r²SCAN predicts that the Ga–vacancy pair moving on the Al sublattice in AlAs (path: the lowest for long-range travel, charge -3) (remark: a rival form or path lies close; not checked against measurements) has an activation energy for migration under hydrostatic strain, volume change -1.5% of 1.901 eV, an activation energy for migration under hydrostatic strain, volume change +1.5% of 1.901 eV, an Em at -2% biaxial (001) in-plane strain, most favourable orientation of 1.720 eV, an Em at +2% biaxial (001) in-plane strain, most favourable orientation of 1.765 eV, a lowest migration barrier over all orientations with uniaxial stress along [110] giving -1% strain of 1.846 eV and a lowest migration barrier over all orientations with uniaxial stress along [110] giving +1% strain of 1.871 eV.